{"formula": "NiZnInBi", "sg": "P3m1, No. 156", "case": "+0.5% biaxial strain in the (0001) plane", "xc": "GGA-PBEsol", "strain normal to the (0001) plane [%]": -0.345}
{"formula": "MgCdS2", "sg": "R-3m, No. 166", "case": "-0.75% biaxial strain in the (0001) plane", "xc": "GGA-PBE", "strain normal to the (0001) plane [%]": 0.546}